Simulation summary

Calculations on WCrP2 (P-6m2) with r2SCAN yield a highest vibration at Γ, without the longitudinal shift of 372 cm⁻¹, a lowest optical vibration of 187 cm⁻¹ and a root-mean-square frequency of the vibrations of 267 cm⁻¹.